First-principles data

| compound | space group | system | method | result | lab value |
|---|---|---|---|---|---|
| Hf2ZrTiO8 (hafnium zirconium titanium oxide) | Pm | neutral O vacancy (V_{O}) (site 6 of 8), 24-atom host supercell, chemical potentials taken from the elemental phases | MACE-MPA-0 (machine-learned potential) | formation energy E_f 5.86 eV | - |
| La2YScO6 | Cm | - | DFT (LDA) | D_calc 6.191 g cm⁻³; mean nearest-neighbor separation 2.177 Å; lattice parameter a 13.03 Å; lattice parameter b 3.745 Å; cell parameter along the c axis 6.330 Å; cell angle beta (conventional cell) 118.1 degrees | - |
| intermetallic RhAl | - | (110)-oriented film, thickness ≈ 8 Å | DFT (LDA) | electronic density of states near the Fermi level (within about 0.2 eV) 0.403 states/eV per atom | - |
| YSi2TaO8 | I-4m2 | neutral Si vacancy (V_{Si}) (site 1 of 2), 36-atom host supercell, chemical potentials taken from the elemental phases | PET-OMat-S (machine-learned potential) | formation energy E_f 10.80 eV | - |
| MgZnO2 | R3m | (11-20) surface, 8.1 Å film | DFT-PBEsol | VBM depth below vacuum 5.49 eV | - |
| Hg3Mg5Cd2S8TeSe | Pm | - | DFT-PBEsol | D_calc 4.675 g cm⁻³; mean nearest-neighbor separation 2.498 Å; lattice parameter a 7.118 Å; lattice parameter b 4.158 Å; cell parameter along the c axis 17.12 Å; cell angle beta (conventional cell) 98.42 degrees | - |
| GaN (gallium nitride) | - | (10-10) surface plane, 11.0 Å thin film | vdW-DF-cx | VBM depth below vacuum 5.67 eV | GaN (P63mc): ionisation energy 7.5 eV (p-type; sum of electron affinity and band gap) |
| L10 GaMn | P4/mmm | - | DFT-PBE | electronic density of states near the Fermi level (within about 0.2 eV) 0.470 states/eV per atom; mean Fermi velocity ⟨vF⟩ 5.244 10⁵ m/s; spin polarisation in the vicinity of the Fermi level -27.77 %; largest atomic spin magnetic moment 2.464 Bohr magnetons | - |